beta-YF3-type LuF3: calculated and measured properties

Formation energy
- experiment: -1680 kJ/mol, or -4.353 eV/atom (formation enthalpy)
- calculated, r2SCAN meta-GGA: -4.392 eV/atom
- calculated, r²SCAN+D4: -4.371 eV/atom
- calculated, r²SCAN+rVV10: -4.452 eV/atom

Density
- experiment: 8.3 g/cm³ (orthorhombic, 298 K)
- experiment: 8.44 g/cm³
- experiment: 8.29 g/cm³ (293 K)
- experiment: 8.33 g/cm³
- calculated, r2SCAN meta-GGA: 8.31 g/cm³
- calculated, r²SCAN+rVV10: 8.54 g/cm³
- calculated, r²SCAN+D4: 8.04 g/cm³